Simulation summary

With r2SCAN+rVV10, we obtain for As substituting for S in RaS2 (C2/c) (1 in 16) (remark: doubtful) a computed maximum gap around the Fermi energy of 0.856 eV.